Simulation summary

tetragonal MnCdMgCl₆ in P4₂nm by r2SCAN+U → Cd 4d orbital occupancy per atom 10, occupied Cd 4d band center relative to the valence band maximum -7.04 eV, Mn 3d orbital occupancy per atom 5.2, occupied Mn 3d band center relative to the valence band maximum -2.57 eV, Cl 3p orbital occupancy per atom 5.7, occupied Cl 3p band center relative to the valence band maximum -2.02 eV
tetragonal PdKRbH₂ in I4mm by r2SCAN meta-GGA → H 1s orbital occupancy per atom 1.4, occupied H 1s band center relative to the valence band maximum -3.23 eV